Calculated properties

## gaseous Nb(tBu)F4⁻, doublet, anion of: (tert-butyl)tetrafluoroniobium
ωB97X-D3(BJ) results
Nb(center)–C(ligand) distance: 2.188 Å
min. Nb-F distance (centre to ligand): 1.905 Å
largest Nb–F separation between centre and ligand: 1.994 Å
smallest angle subtended at niobium by its carbon and fluorine neighbours: 90 deg
max. bond angle C-Nb-F: 111 deg
min ∠F-Nb-F: 89 deg